Simulation summary

We ran r²SCAN on Ga substituting for Si (site 1 of 2) in TiMo2Si2C5 (P3m1) (1 in 8) and found that its density of states within about 0.4 eV of the Fermi level is 0.461 states/eV per atom.
When Cu12PtCo (R-3) is calculated with r²SCAN (remark: not the ground state), the density of states within about 0.4 eV of the Fermi level is 0.340 states/eV per atom, the spin polarisation near the Fermi level is -10.35 %, the largest spin moment on one atom is 1.909 μB and the energy of mixing from PtCu6 and CoCu6 in the R-3 structure is 1.559 meV/atom.
When Sn3TaS7Se (P3m1) is calculated with optB86b-vdW, the density of states within about 0.4 eV of the Fermi level is 0.208 states/eV per atom.
We ran GGA-PBEsol on a neutral W-on-Nb antisite in TiNbWRu (Pmmm) (32-atom cell) and found that its density of states within about 0.4 eV of the Fermi level is 0.583 states/eV per atom.
We ran r²SCAN on PdRhSc2 (P4/mmm) and found that its density of states within about 0.4 eV of the Fermi level is 0.565 states/eV per atom.
When a neutral W-on-Rh antisite (site 1 of 2) in MgWRh6 (P4/mmm) (32-atom cell) is calculated with OFR2, the density of states within about 0.4 eV of the Fermi level is 0.813 states/eV per atom.
When Al2CoTa (P4/mmm) is calculated with optB88-vdW, the density of states within about 0.4 eV of the Fermi level is 0.453 states/eV per atom.
We ran r²SCAN on Mo substituting for Al (MoAl) in AlZr3C2 MAX phase (1/6 substitution) and found that its density of states within about 0.4 eV of the Fermi level is 0.326 states/eV per atom.
We ran HSE on Zn substituting for In (ZnIn) in InPd3 (Pmmn) (1/8 substitution) and found that its density of states within about 0.4 eV of the Fermi level is 0.288 states/eV per atom.
We ran BEEF-vdW on Ga2NiCoIr2FeHf (I212121) and found that its density of states within about 0.4 eV of the Fermi level is 0.540 states/eV per atom, its spin polarisation near the Fermi level is -39.09 % and its largest spin moment on one atom is 2.618 μB.
When hexagonal Nb5Si3 is calculated with LDA, the density of states within about 0.4 eV of the Fermi level is 0.721 states/eV per atom.
When a neutral Ge vacancy defect (VGe) (site 6 of 7) in Ge13C (I-4m2) (28-atom supercell) is calculated with rev-vdW-DF2, the density of states within about 0.4 eV of the Fermi level is 0.218 states/eV per atom.
We ran r²SCAN+rVV10+SOC on Hf substituting for Nb (HfNb) (14-fold site) in GaNb3C (Cmcm) (1/18 substitution) and found that its density of states within about 0.4 eV of the Fermi level is 0.427 states/eV per atom.
When a neutral P vacancy defect (VP) (4-fold site) in Pt2Ir2La2P3 (I-4m2) (36-atom supercell) is calculated with r²SCAN, the density of states within about 0.4 eV of the Fermi level is 0.376 states/eV per atom.
When Co substituting for vanadium (Co_V) in VNb4C2N3 (P3m1) (1/4 substitution) is calculated with r²SCAN, the density of states within about 0.4 eV of the Fermi level is 0.374 states/eV per atom, the spin polarisation near the Fermi level is 0.94 % and the largest spin moment on one atom is 1.831 μB.
When a neutral Sr vacancy defect (VSr) in Bi2Pd2Sr (P-1) (30-atom supercell) is calculated with r²SCAN, the density of states within about 0.4 eV of the Fermi level is 0.474 states/eV per atom.
When a neutral Sb vacancy in AuSnSb (P3m1) (27-atom cell) is calculated with GGA-PBEsol, the density of states within about 0.4 eV of the Fermi level is 0.485 states/eV per atom.
We ran r²SCAN on AuYCaGe (F-43m) and found that its density of states within about 0.4 eV of the Fermi level is 0.303 states/eV per atom.
We ran r²SCAN on Zn substituting for Nb (ZnNb) (7-fold site) in Nb5Se4 (I4/m) (1/15 substitution) and found that its density of states within about 0.4 eV of the Fermi level is 0.463 states/eV per atom.
We ran r²SCAN on Fe substituting for Mo (Fe_Mo) (next to 7 Mo, 6 Nb and 1 V) in Mo3VNb (C2/c) (1/18 substitution) and found that its density of states within about 0.4 eV of the Fermi level is 0.601 states/eV per atom.
We ran r²SCAN+SOC on neutral antisite Cu on the Pt sublattice (CuPt) in Cu3Pd4Pt (Pmma) (32-atom supercell) and found that its density of states within about 0.4 eV of the Fermi level is 0.796 states/eV per atom.
When neutral antisite Sn on the Mn sublattice (SnMn) in Sn2Mn2Ba (I4/mmm) (25-atom supercell) is calculated with LDA, the density of states within about 0.4 eV of the Fermi level is 0.696 states/eV per atom, the spin polarisation near the Fermi level is -3.23 %, the net spin moment of the cell is 4.262 μB and the largest spin moment on one atom is 3.320 μB.
We ran GGA-PBEsol on neutral interstitial He (He_i) in Al5RhY (P4/mmm) (56-atom supercell) (remark: doubtful) and found that its density of states within about 0.4 eV of the Fermi level is 0.248 states/eV per atom.
When a neutral Au vacancy (10-fold site) in Au4In2Sb (P21/m) (28-atom cell) is calculated with GGA-PBEsol, the density of states within about 0.4 eV of the Fermi level is 0.405 states/eV per atom.